Relaxed structures from a DFT study of As on In's site at the P core of the 90° Shockley partial in InP (F-43m)

They can include metastable forms and reference structures, such as a clean host or a free molecule. Learned potentials proposed many of the starting structures, and made any amorphous part.

The defect in the dipole's cell (AsIn287P288, charge +1, net moment 1 μB), relaxed in r2SCAN:
576
Lattice="20.4103 -20.5032 0.021 22.9027 20.5032 -0.0398 0 0 16.707" pbc="T T T"
P 11.42 -10.667 0.026
P 28.312 -7.259 -0.001
In 8.955 -6.375 0.018
In 30.707 -6.42 0.017
P 30.784 -3.853 0.01
P 8.854 -3.817 0.017
In 3.958 -2.981 0.004
In 18.938 -2.995 -0.001
P 19.348 -0.459 -0.006
In 1.107 0.43 -0.001
In 8.175 0.421 0.044
P 36.873 2.938 -0.002
P 22.069 2.988 -0.008
P 29.37 3.019 -0.004
In 17.377 3.893 -0.006
In 24.488 3.868 -0.002
P 17.443 6.434 0
P 24.6 6.423 -0.004
In 19.835 7.279 -0.008
In 27.019 7.273 0.008
In 34.307 7.252 0
P 19.845 9.829 -0.007
P 27.054 9.834 -0.005
In 15.035 10.654 -0.002
In 22.239 10.694 -0.015
In 29.475 10.684 0.011
P 14.987 13.214 0.018
P 29.442 13.249 -0.014
P 22.183 13.252 -0.026
In 24.586 14.107 -0.026
P 3.54 -0.439 0.057
In 31.855 3.798 0.135
P 31.879 6.374 0.052
In 33.17 -3.032 0.172
In 14.548 0.597 0.188
P 33.927 -0.59 0.894
In 12.029 0.604 1.483
P 35.995 -0.62 1.747
P 12.754 -3.727 1.936
In 12.677 -6.31 2.035
P 30.026 -0.48 2.028
In 40.833 0.446 2.036
In 25.346 0.451 2.025
P 11.422 3.047 2.014
In 6.75 3.9 2.033
In 13.785 3.95 2.049
In 9.062 7.286 2.028
P 20.806 16.647 2.028
In 23.2 17.511 2.036
P 22.835 20.06 2.042
P 17.62 -17.508 2.092
In 20.03 -16.649 2.096
P 19.912 -14.095 2.094
P 27.082 -14.059 2.068
In 15.03 -13.27 2.101
In 22.317 -13.24 2.091
P 15.041 -10.689 2.096
P 22.29 -10.683 2.088
P 29.449 -10.678 2.075
In 31.858 -9.896 2.079
In 10.218 -9.77 2.121
In 17.469 -9.828 2.096
In 24.688 -9.819 2.088
P 31.846 -7.359 2.081
P 17.528 -7.26 2.1
P 24.729 -7.264 2.085
P 10.235 -7.181 2.105
In 19.956 -6.409 2.091
In 27.127 -6.417 2.084
P 27.237 -3.86 2.077
P 5.217 -3.817 2.104
P 20.116 -3.849 2.096
In 36.496 -3.137 2.079
In 22.544 -2.973 2.078
In 29.628 -3.021 2.101
In 7.641 -2.926 2.14
In 15.281 -2.947 2.063
P 15.877 -0.449 2.12
P 22.916 -0.428 2.073
In 4.773 0.434 2.13
In 18.262 0.424 2.105
P 4.389 2.979 2.073
P 18.505 2.975 2.08
P 25.7 2.997 2.079
In 35.539 3.717 2.087
In 20.9 3.852 2.085
In 28.15 3.851 2.106
P 35.507 6.315 2.075
P 21.008 6.408 2.081
P 28.236 6.413 2.099
P 13.84 6.48 2.076
In 30.675 7.244 2.147
In 16.244 7.275 2.077
In 23.407 7.281 2.086
P 16.239 9.823 2.081
P 23.439 9.841 2.076
P 30.707 9.825 2.103
In 18.633 10.668 2.074
In 25.848 10.702 2.082
P 18.576 13.222 2.063
P 25.811 13.263 2.067
In 20.964 14.092 2.058
In 28.228 14.124 2.076
In 34.223 -6.524 2.173
P 34.14 -3.987 2.314
P 7.233 -0.384 2.253
P 33.027 2.884 2.265
In 32.338 0.416 2.656
P 12.312 -0.429 3.874
In 37.07 0.425 4.008
In 11.634 -2.903 4.092
P 26.436 -0.437 4.148
P 39.553 -0.438 4.059
In 28.823 0.43 4.072
P 14.921 2.976 4.119
P 7.879 3.106 4.143
In 39.282 3.834 4.135
In 10.265 3.951 4.114
P 10.256 6.487 4.118
P 22.172 13.239 4.144
In 24.573 14.098 4.149
P 24.421 16.653 4.13
In 19.625 17.526 4.119
P 21.224 -17.52 4.183
In 23.621 -16.657 4.183
P 16.274 -14.109 4.184
P 23.504 -14.105 4.18
In 18.695 -13.25 4.181
In 25.897 -13.248 4.173
P 11.424 -10.687 4.2
P 18.68 -10.69 4.179
P 25.855 -10.698 4.174
In 28.251 -9.87 4.167
In 13.838 -9.776 4.176
In 21.093 -9.833 4.177
P 21.149 -7.274 4.176
P 28.252 -7.33 4.172
P 13.869 -7.189 4.155
In 30.663 -6.592 4.177
In 16.321 -6.374 4.185
In 23.553 -6.404 4.173
In 9.03 -6.25 4.195
P 30.645 -4.069 4.166
P 37.689 -3.904 4.178
P 16.444 -3.808 4.193
P 23.699 -3.848 4.172
P 9.061 -3.641 4.197
In 3.926 -2.993 4.179
In 18.917 -2.978 4.183
In 26.103 -2.984 4.17
P 3.536 -0.448 4.176
P 19.34 -0.441 4.234
In 1.125 0.434 4.152
In 14.711 0.411 4.201
In 21.771 0.435 4.19
P 22.08 2.985 4.171
P 29.351 2.951 4.205
P 36.842 2.967 4.16
In 17.313 3.83 4.154
In 24.499 3.86 4.168
P 17.411 6.385 4.156
P 24.613 6.423 4.17
In 34.31 7.227 4.173
In 12.654 7.293 4.164
In 19.805 7.251 4.163
In 27.03 7.292 4.182
P 12.642 9.83 4.164
P 19.829 9.807 4.155
P 27.077 9.859 4.17
In 15.05 10.618 4.182
In 22.223 10.681 4.16
In 29.502 10.73 4.182
P 15.024 13.158 4.212
P 29.508 13.313 4.16
In 17.392 14.045 4.162
P 31.879 6.345 4.255
In 32.935 -3.126 4.448
In 8.344 0.593 4.372
In 31.848 3.763 4.357
P 32.253 -0.641 5.134
In 10.86 0.596 5.674
P 30.18 -0.633 5.974
In 29.601 -3.127 6.249
P 36.109 -0.513 6.155
In 40.806 0.43 6.152
P 11.426 3.044 6.178
P 18.478 2.974 6.25
In 13.818 3.864 6.218
P 13.833 6.414 6.233
In 16.236 7.225 6.247
In 9.063 7.279 6.22
P 16.255 9.767 6.249
P 23.43 9.833 6.248
In 18.64 10.642 6.245
P 18.602 13.193 6.232
P 25.799 13.25 6.238
In 20.976 14.095 6.23
In 28.215 14.104 6.239
P 20.822 16.653 6.213
In 23.211 17.523 6.221
P 22.842 20.073 6.195
P 17.594 -17.52 6.268
In 20.012 -16.663 6.27
P 19.9 -14.105 6.272
P 27.081 -14.065 6.273
In 22.308 -13.251 6.27
In 15.069 -13.231 6.275
P 15.057 -10.662 6.261
P 22.28 -10.693 6.269
P 29.452 -10.68 6.257
In 31.856 -9.881 6.28
In 10.219 -9.776 6.286
In 17.484 -9.819 6.267
In 24.678 -9.829 6.26
P 17.541 -7.258 6.26
P 24.716 -7.276 6.265
P 31.848 -7.341 6.285
P 10.234 -7.187 6.28
In 34.239 -6.536 6.321
In 19.967 -6.407 6.266
In 27.117 -6.448 6.264
In 12.675 -6.313 6.265
P 20.128 -3.851 6.264
P 27.207 -3.895 6.272
P 5.195 -3.844 6.258
P 12.743 -3.724 6.27
In 36.504 -3.059 6.262
In 22.558 -2.98 6.275
In 7.612 -2.939 6.262
In 15.252 -2.927 6.301
P 7.01 -0.441 6.316
P 22.945 -0.437 6.272
In 4.629 0.433 6.29
In 18.111 0.431 6.308
In 25.356 0.459 6.266
P 4.381 2.986 6.256
P 25.686 3.003 6.266
In 20.885 3.844 6.251
In 35.631 3.825 6.298
In 6.752 3.892 6.259
In 28.127 3.858 6.265
P 20.996 6.403 6.252
P 28.231 6.418 6.273
P 35.555 6.39 6.264
In 23.399 7.273 6.252
In 30.666 7.257 6.321
P 30.703 9.833 6.276
In 25.841 10.69 6.253
P 15.647 -0.386 6.417
P 34.188 -3.994 6.461
P 33.213 2.916 6.458
In 33.825 0.432 6.867
P 10.566 -0.449 8.051
In 29.143 0.439 8.227
In 37.341 0.379 8.197
In 25.892 -13.201 8.347
P 25.876 -10.652 8.349
In 28.278 -9.819 8.341
P 13.899 -7.235 8.331
P 37.686 -3.948 8.337
P 16.489 -3.847 8.348
In 11.274 -2.925 8.263
P 19.347 -0.455 8.346
P 39.737 -0.46 8.287
P 26.651 -0.426 8.28
In 21.753 0.444 8.334
P 7.927 2.985 8.326
P 22.065 2.991 8.343
P 29.391 2.98 8.332
P 14.987 3.105 8.335
In 39.282 3.843 8.333
In 10.285 3.9 8.279
In 17.373 3.892 8.343
In 24.484 3.871 8.347
P 10.25 6.442 8.302
P 17.438 6.433 8.344
P 24.595 6.425 8.348
In 12.653 7.243 8.322
In 19.829 7.279 8.342
P 12.648 9.781 8.33
P 19.841 9.83 8.342
P 27.05 9.833 8.347
In 15.06 10.564 8.339
In 22.235 10.695 8.337
P 15.05 13.099 8.341
P 29.44 13.248 8.337
P 22.181 13.253 8.325
In 17.411 14.01 8.32
In 24.585 14.108 8.327
P 24.448 16.665 8.309
In 19.629 17.488 8.316
P 21.218 -17.521 8.358
In 23.612 -16.655 8.362
P 16.279 -14.099 8.367
P 23.51 -14.097 8.357
In 18.699 -13.241 8.364
P 11.419 -10.675 8.38
P 18.682 -10.678 8.361
In 13.845 -9.808 8.356
In 21.098 -9.822 8.359
P 21.156 -7.26 8.36
P 28.312 -7.266 8.352
In 8.953 -6.376 8.369
In 16.341 -6.404 8.352
In 23.568 -6.394 8.36
In 30.712 -6.438 8.365
P 30.801 -3.873 8.374
P 8.851 -3.817 8.368
P 23.742 -3.833 8.367
In 3.959 -2.981 8.356
In 18.938 -2.993 8.353
In 26.162 -2.96 8.379
P 3.54 -0.44 8.412
In 1.107 0.429 8.353
In 8.174 0.417 8.397
P 36.87 2.917 8.368
P 31.885 6.345 8.406
In 34.306 7.243 8.355
In 27.016 7.272 8.359
In 29.472 10.684 8.362
In 14.544 0.596 8.54
In 31.874 3.759 8.502
In 33.212 -3.131 8.662
P 33.9 -0.652 9.321
In 12.025 0.6 9.841
P 35.986 -0.681 10.119
P 12.751 -3.726 10.288
In 25.373 0.454 10.349
P 17.626 -17.509 10.448
In 20.035 -16.646 10.45
P 19.917 -14.092 10.448
P 27.078 -14.061 10.422
In 22.322 -13.235 10.446
P 22.299 -10.678 10.443
P 29.441 -10.686 10.427
In 31.849 -9.925 10.435
In 24.699 -9.811 10.443
P 31.853 -7.39 10.424
P 24.751 -7.255 10.445
In 19.956 -6.407 10.447
In 27.152 -6.409 10.442
In 12.675 -6.31 10.386
In 36.489 -3.202 10.447
In 22.54 -2.968 10.437
In 15.277 -2.946 10.414
P 30.057 -0.469 10.413
P 22.933 -0.424 10.413
In 40.842 0.445 10.398
P 4.388 2.978 10.426
P 11.419 3.043 10.369
P 18.5 2.982 10.434
P 25.703 2.999 10.422
In 28.159 3.835 10.44
In 6.748 3.898 10.387
In 13.783 3.944 10.405
In 20.896 3.856 10.436
P 35.508 6.313 10.431
P 21.002 6.412 10.434
P 28.24 6.401 10.44
P 13.84 6.472 10.431
In 16.25 7.247 10.437
In 9.057 7.278 10.384
In 23.403 7.283 10.438
P 16.252 9.788 10.445
P 23.435 9.842 10.429
In 18.639 10.655 10.433
In 25.845 10.702 10.434
P 18.591 13.207 10.428
P 25.809 13.263 10.42
In 20.974 14.085 10.418
In 28.226 14.124 10.428
P 20.834 16.641 10.403
In 23.22 17.513 10.399
P 22.843 20.06 10.401
In 15.03 -13.271 10.457
P 15.041 -10.69 10.45
In 10.216 -9.769 10.471
In 17.469 -9.828 10.45
P 17.527 -7.259 10.454
P 10.233 -7.181 10.456
In 34.276 -6.712 10.475
P 27.322 -3.853 10.472
P 5.217 -3.817 10.457
P 20.113 -3.845 10.452
In 29.726 -3.005 10.486
In 7.641 -2.927 10.493
P 15.873 -0.448 10.472
In 4.774 0.434 10.484
In 18.258 0.43 10.455
In 35.531 3.714 10.453
In 30.676 7.241 10.49
P 30.705 9.823 10.45
P 7.234 -0.385 10.607
P 33.038 2.841 10.637
P 34.187 -4.219 10.731
In 32.363 0.363 11.171
P 12.314 -0.431 12.232
In 11.633 -2.905 12.446
P 39.551 -0.438 12.415
In 37.061 0.415 12.35
In 28.787 0.458 12.421
P 21.233 -17.512 12.537
In 23.629 -16.645 12.537
P 16.279 -14.106 12.538
P 23.518 -14.09 12.534
In 18.699 -13.247 12.534
In 25.912 -13.223 12.526
P 18.685 -10.686 12.533
P 25.889 -10.665 12.528
In 13.838 -9.771 12.528
In 21.099 -9.829 12.53
In 28.288 -9.817 12.519
P 21.156 -7.27 12.529
P 28.338 -7.258 12.523
P 13.867 -7.185 12.507
In 30.767 -6.507 12.523
In 16.319 -6.371 12.537
In 23.561 -6.399 12.526
In 9.03 -6.25 12.548
P 37.704 -3.917 12.544
P 16.437 -3.805 12.544
P 23.709 -3.843 12.523
In 3.934 -2.994 12.537
In 18.907 -2.972 12.532
In 26.114 -2.979 12.524
P 3.541 -0.448 12.531
P 26.413 -0.429 12.492
In 1.134 0.44 12.508
In 21.775 0.44 12.528
P 14.921 2.976 12.476
P 22.081 2.989 12.519
P 36.849 2.964 12.513
P 7.878 3.105 12.498
In 17.314 3.831 12.517
In 39.286 3.836 12.488
In 10.264 3.948 12.469
In 24.5 3.861 12.514
P 17.41 6.385 12.529
P 24.613 6.423 12.519
P 10.255 6.484 12.473
In 19.805 7.249 12.523
In 34.31 7.239 12.522
In 12.654 7.283 12.519
In 27.032 7.287 12.524
P 12.645 9.819 12.52
P 19.83 9.804 12.519
P 27.078 9.856 12.517
In 22.224 10.678 12.519
In 29.502 10.731 12.53
P 22.175 13.235 12.507
P 29.508 13.314 12.511
In 17.401 14.031 12.523
In 24.576 14.095 12.507
P 24.431 16.651 12.493
In 19.633 17.529 12.476
P 11.424 -10.677 12.551
P 30.964 -3.929 12.557
P 9.061 -3.64 12.551
As 33.133 -2.993 12.622
P 19.341 -0.436 12.58
In 14.713 0.411 12.557
P 29.351 2.969 12.552
P 31.878 6.36 12.602
In 15.066 10.57 12.553
P 15.049 13.101 12.573
In 8.345 0.593 12.726
In 31.854 3.782 12.695
P 32.089 -0.668 13.673
In 10.862 0.596 14.031
P 30.032 -0.517 14.429
P 36.06 -0.483 14.491
In 40.81 0.435 14.501
P 11.428 3.045 14.534
P 22.845 20.075 14.546
P 17.601 -17.516 14.619
In 20.018 -16.658 14.622
P 19.907 -14.1 14.626
P 27.083 -14.059 14.627
In 15.077 -13.217 14.625
In 22.314 -13.244 14.622
P 15.06 -10.651 14.613
P 22.29 -10.686 14.62
P 29.451 -10.672 14.611
In 31.855 -9.884 14.63
In 10.22 -9.771 14.638
In 17.487 -9.813 14.619
In 24.689 -9.82 14.611
P 17.54 -7.253 14.611
P 24.736 -7.266 14.612
P 31.843 -7.342 14.648
P 10.234 -7.183 14.633
In 34.221 -6.53 14.623
In 19.965 -6.405 14.615
In 27.139 -6.436 14.609
In 12.675 -6.31 14.619
P 34.078 -3.957 14.598
P 27.272 -3.887 14.593
P 5.2 -3.845 14.616
P 20.117 -3.849 14.609
P 12.743 -3.722 14.625
In 22.541 -2.976 14.612
In 29.661 -3.042 14.591
In 36.444 -3.028 14.562
In 7.615 -2.939 14.619
P 22.928 -0.435 14.618
In 4.632 0.436 14.644
In 25.332 0.47 14.612
P 4.383 2.989 14.61
P 18.482 2.973 14.608
P 25.684 3.011 14.616
In 20.89 3.841 14.605
In 6.753 3.896 14.613
In 13.821 3.864 14.576
In 28.124 3.869 14.615
In 35.642 3.859 14.64
P 13.835 6.415 14.591
P 21.001 6.4 14.609
P 28.229 6.428 14.623
P 35.563 6.417 14.612
In 16.235 7.235 14.622
In 9.063 7.286 14.572
In 23.405 7.269 14.607
P 16.251 9.78 14.645
P 23.435 9.829 14.604
P 30.702 9.844 14.626
In 18.64 10.644 14.609
In 25.845 10.686 14.606
P 18.596 13.194 14.604
P 25.803 13.246 14.593
In 20.972 14.095 14.59
In 28.218 14.103 14.594
P 20.823 16.653 14.57
In 23.212 17.525 14.578
In 15.251 -2.925 14.656
P 7.012 -0.441 14.671
In 18.117 0.431 14.661
In 30.663 7.27 14.667
P 15.652 -0.385 14.772
P 33.218 2.992 14.804
In 33.771 0.507 15.181
P 10.565 -0.448 16.406
In 37.334 0.403 16.512
In 11.276 -2.924 16.619
P 39.724 -0.451 16.629
In 29.02 0.494 16.62
In 10.287 3.908 16.632
In 19.59 17.496 16.644
P 21.219 -17.52 16.712
In 23.613 -16.653 16.717
P 16.282 -14.091 16.718
P 23.512 -14.096 16.711
In 18.702 -13.237 16.716
In 25.894 -13.198 16.702
P 18.683 -10.675 16.712
P 25.878 -10.649 16.703
In 13.847 -9.803 16.709
In 21.098 -9.821 16.708
In 28.281 -9.813 16.699
P 21.154 -7.261 16.707
P 13.9 -7.232 16.685
In 16.342 -6.403 16.705
In 23.565 -6.396 16.701
P 37.626 -3.92 16.651
P 16.489 -3.847 16.702
P 23.726 -3.836 16.695
In 26.14 -2.962 16.679
P 26.574 -0.42 16.651
In 21.752 0.442 16.691
P 7.931 2.989 16.679
P 14.992 3.105 16.69
In 39.288 3.852 16.682
P 10.254 6.451 16.652
In 12.657 7.256 16.676
P 12.649 9.798 16.683
In 17.382 14.036 16.671
P 24.448 16.664 16.664
